Formula & Space group & Functional & Surface energy [J/m²] \\
\hline
(102) YCu$_{2}$Sn$_{2}$ surface & P4/nmm & DFT-r2SCAN & 0.85 \\
(110) NbSiO$_{4}$ surface & I4$_{1}$/amd & DFT-r2SCAN & 1.12 \\
(110) full-Heusler Co$_{2}$TiSn surface & - & DFT-r2SCAN & 2.01 \\
(112) Cu$_{2}$BeSnTe$_{4}$ surface & I$\bar{4}$2m & r²SCAN+rVV10 & 0.49 \\
(11$\bar{2}$3) Sc$_{2}$Fe$_{3}$Al surface & R$\bar{3}$m & DFT-r2SCAN & 1.85 \\
(110) Cu$_{2}$InS$_{3}$ surface & Cc & DFT-r2SCAN & 0.56 \\
(210) Suzuki-type Li$_{6}$MgBr$_{8}$ surface & - & DFT-r2SCAN & 0.24 \\
(11$\bar{2}$0) wurtzite aluminum nitride surface & P6$_{3}$mc & r²SCAN+rVV10 & 2.71 \\